DFT results

With r2SCAN, we obtain for the (100) surface of tetragonal Zr6PdIn (space group I4/mmm) (film thickness 11.0 Å) an average distance from each atom to its closest neighbor of 2.959 Å, a film thickness (nucleus to nucleus) of 9.417 Å and a minimum atomic pair distance r_min of 2.833 Å.
Calculations on the (110) surface of monoclinic Hf4NiGe4 (space group C2/m) (film thickness 13.8 Å) with r2SCAN yield an average distance from each atom to its closest neighbor of 2.554 Å, a film thickness (nucleus to nucleus) of 13.82 Å and a minimum atomic pair distance r_min of 2.355 Å.
With r2SCAN, we obtain for the (110) surface of tetragonal Nb2VAu (space group P4/mmm) (film thickness 11.4 Å) an average distance from each atom to its closest neighbor of 2.658 Å, a film thickness (nucleus to nucleus) of 9.134 Å and a minimum atomic pair distance r_min of 2.535 Å.
With PBEsol, we obtain for the (010) surface of orthorhombic RbC (space group Pnma) (film thickness 9.4 Å) an average distance from each atom to its closest neighbor of 2.133 Å, a film thickness (nucleus to nucleus) of 7.983 Å and a minimum atomic pair distance r_min of 1.265 Å.
Calculations on the (010) surface of monoclinic scandium(III) sulfide (space group C2/c) (film thickness 10.8 Å) with HSE06 yield an average distance from each atom to its closest neighbor of 2.469 Å, a film thickness (nucleus to nucleus) of 9.132 Å and a minimum atomic pair distance r_min of 2.399 Å.
With r2SCAN, we obtain for the (0001) surface of Pd3NiSb8 (space group R-3) (7.4 Å film) an average distance from each atom to its closest neighbor of 2.656 Å, a film thickness (nucleus to nucleus) of 6.699 Å and a minimum atomic pair distance r_min of 2.542 Å.
Calculations on a slab cut parallel to the (11-20) plane of CaNbB4 (~8 Å thick, outermost Ca replaced by Ba) with PBEsol yield an average distance from each atom to its closest neighbor of 2.007 Å, a vertical height h between the lowest and highest atoms of 8.035 Å and a nearest-neighbour separation between a substitutional atom and the host film of 3.014 Å.
With r2SCAN, we obtain for the (110) surface of tetragonal Nb5Pt4Cu (space group P4/mmm) (film thickness 5.9 Å) an average distance from each atom to its closest neighbor of 2.738 Å, a film thickness (nucleus to nucleus) of 3.990 Å and a minimum atomic pair distance r_min of 2.617 Å.
With HSE06, we obtain for the (11-20) surface of trigonal KCaBiI6 (space group P312) (film thickness 15.8 Å) an average distance from each atom to its closest neighbor of 3.080 Å, a film thickness (nucleus to nucleus) of 15.11 Å and a minimum atomic pair distance r_min of 2.910 Å.
With PBEsol, we obtain for a slab cut parallel to the (001) plane of V2W5 (~14 Å thick ({310} of the parent cubic lattice), outermost W replaced by Cr) an average distance from each atom to its closest neighbor of 2.567 Å, a vertical height h between the lowest and highest atoms of 12.16 Å and a nearest-neighbour separation between a substitutional atom and the host film of 2.416 Å.
Calculations on a 2D sheet of trigonal Ca2CdI6 (space group P-31m) (4 monolayers) with HSE06+D3 yield an average distance from each atom to its closest neighbor of 3.049 Å.
With r2SCAN, we obtain for the (010) surface of orthorhombic Pd2NiTe2 (space group Ibam) (film thickness 5.6 Å) an average distance from each atom to its closest neighbor of 2.617 Å, a film thickness (nucleus to nucleus) of 3.395 Å and a minimum atomic pair distance r_min of 2.565 Å.
Calculations on the (11-20) surface of rhombohedral Ge9C (space group R3m) (film thickness 7.8 Å) with r2SCAN yield an average distance from each atom to its closest neighbor of 2.302 Å, a film thickness (nucleus to nucleus) of 6.915 Å and a minimum atomic pair distance r_min of 1.891 Å.
With r2SCAN, we obtain for the (100) surface of GaMoO4F (space group P4/nmm) (13.6 Å film) an average distance from each atom to its closest neighbor of 1.807 Å, a film thickness (nucleus to nucleus) of 13.09 Å and a minimum atomic pair distance r_min of 1.683 Å.
With r2SCAN, we obtain for the (010) surface of monoclinic Sc3SbSe2 (space group C2/c) (film thickness 11.7 Å) an average distance from each atom to its closest neighbor of 2.718 Å, a film thickness (nucleus to nucleus) of 10.61 Å and a minimum atomic pair distance r_min of 2.615 Å.
Calculations on the (11-20) surface of trigonal MgZn2P2 (space group P-3m1) (film thickness 5.9 Å) with HSE06 yield an average distance from each atom to its closest neighbor of 2.446 Å, a film thickness (nucleus to nucleus) of 4.275 Å and a minimum atomic pair distance r_min of 2.388 Å.
Calculations on the (001) surface of V2TaNbO8 (space group Immm) (10.0 Å film) with r2SCAN yield an average distance from each atom to its closest neighbor of 1.937 Å, a film thickness (nucleus to nucleus) of 9.205 Å and a minimum atomic pair distance r_min of 1.867 Å.
With r2SCAN, we obtain for the (100) surface of tetragonal Pt4Cu3 (space group I4/mmm) (film thickness 4.1 Å) an average distance from each atom to its closest neighbor of 2.519 Å, a film thickness (nucleus to nucleus) of 2.671 Å and a minimum atomic pair distance r_min of 2.385 Å.
Calculations on the (001) surface of orthorhombic Pu2Pt (space group Pnma) (film thickness 13.8 Å) with PBEsol yield an average distance from each atom to its closest neighbor of 2.868 Å, a film thickness (nucleus to nucleus) of 12.19 Å and a minimum atomic pair distance r_min of 2.781 Å.
With PBEsol, we obtain for the (100) surface of tetragonal Mn2Ga5 (space group P4/mbm) (film thickness 13.0 Å) an average distance from each atom to its closest neighbor of 2.557 Å, a film thickness (nucleus to nucleus) of 12.40 Å and a minimum atomic pair distance r_min of 2.507 Å.
With r2SCAN, we obtain for the (110) surface of TaPt2Si3 (space group Pmc21) (10.0 Å film) an average distance from each atom to its closest neighbor of 2.428 Å, a film thickness (nucleus to nucleus) of 10.22 Å and a minimum atomic pair distance r_min of 2.356 Å.
With r2SCAN, we obtain for the (001) surface of tetragonal Hf4TiN4 (space group I4/m) (film thickness 9.0 Å) an average distance from each atom to its closest neighbor of 2.154 Å, a film thickness (nucleus to nucleus) of 6.909 Å and a minimum atomic pair distance r_min of 2.123 Å.
With PBEsol, we obtain for a (001) film of Sr5Sn2 (about 8 Å thick, with Pb for the outermost Sn) an average distance from each atom to its closest neighbor of 3.318 Å, a vertical height h between the lowest and highest atoms of 6.982 Å and a nearest-neighbour separation between a substitutional atom and the host film of 3.248 Å.
With r2SCAN, we obtain for the (101) surface of tetragonal Y5PtZn4 (space group P4/mmm) (film thickness 6.9 Å) an average distance from each atom to its closest neighbor of 2.839 Å, a film thickness (nucleus to nucleus) of 6.159 Å and a minimum atomic pair distance r_min of 2.682 Å.
Calculations on the (100) surface of tetragonal UPS (space group P4/nmm) (film thickness 7.4 Å) with PBEsol yield an average distance from each atom to its closest neighbor of 2.632 Å, a film thickness (nucleus to nucleus) of 5.874 Å and a minimum atomic pair distance r_min of 2.433 Å.
With HSE06, we obtain for the (11-20) surface of trigonal CsYMnBr6 (space group P312) (film thickness 10.5 Å) an average distance from each atom to its closest neighbor of 2.753 Å, a film thickness (nucleus to nucleus) of 10.85 Å and a minimum atomic pair distance r_min of 2.450 Å.
Calculations on the (11-20) surface of Ti4SnC2Se (space group P-6m2) (4.8 Å film) with r2SCAN yield an average distance from each atom to its closest neighbor of 2.216 Å, a film thickness (nucleus to nucleus) of 4.378 Å and a minimum atomic pair distance r_min of 2.010 Å.
With r2SCAN, we obtain for the (001) surface of cubic PtBiS (space group P213) (film thickness 9.4 Å) an average distance from each atom to its closest neighbor of 2.510 Å, a film thickness (nucleus to nucleus) of 8.086 Å and a minimum atomic pair distance r_min of 2.389 Å.
With HSE06, we obtain for the (100) surface of orthorhombic BiInSe3 (space group Pnma) (film thickness 4.9 Å) an average distance from each atom to its closest neighbor of 2.708 Å, a film thickness (nucleus to nucleus) of 3.409 Å and a minimum atomic pair distance r_min of 2.649 Å.
Calculations on the (010) surface of monoclinic PdCo3SiGe3 (space group Cm) (film thickness 8.9 Å) with r2SCAN yield an average distance from each atom to its closest neighbor of 2.284 Å, a film thickness (nucleus to nucleus) of 7.999 Å and a minimum atomic pair distance r_min of 2.177 Å.
Calculations on the (110) surface of cubic TiRhAs (space group F-43m) (film thickness 6.2 Å) with r2SCAN yield an average distance from each atom to its closest neighbor of 2.469 Å, a film thickness (nucleus to nucleus) of 4.351 Å and a minimum atomic pair distance r_min of 2.429 Å.
Calculations on the (11-20) surface of rhombohedral MgZr3Rh4 (space group R-3m) (film thickness 9.1 Å) with r2SCAN yield an average distance from each atom to its closest neighbor of 2.683 Å, a film thickness (nucleus to nucleus) of 7.289 Å and a minimum atomic pair distance r_min of 2.586 Å.